| compound | case | functional | remark | log10 of the net rate per site in s⁻¹, ignoring competing reactions (150 °C) | log10 of the net rate per site in s⁻¹, ignoring competing reactions (250 °C) | log10 of the net rate per site in s⁻¹, ignoring competing reactions (350 °C) | log10 of the net rate per site in s⁻¹, ignoring competing reactions (450 °C) |
|---|---|---|---|---|---|---|---|
| a-HfO2 with an OH site density of 6.7 sites/nm² | reaction C7H5O2* + H* → PhCOOH at a full inhibitor layer of benzoic acid (bound by PhCOOH + OH* → C7H5O2* + H2O; 5.0 per nm²), slab cell with a surface area of 1.19 nm² | transition-state theory on rev-vdW-DF2//r2SCAN+rVV10 | r2SCAN+rVV10 missed its lab check on layers' densities and losses; one patch of a glass that a learned potential made; the loss may only thin the layer | 3.3 | 6.3 | 7.8 | 8.7 |